DFT results

Formula, Symmetry, Theory, Average nearest-neighbor distance at the 6-coordinate Cl site [angstrom]
NaAg₄Cl₅, C2/m, PBE, 2.811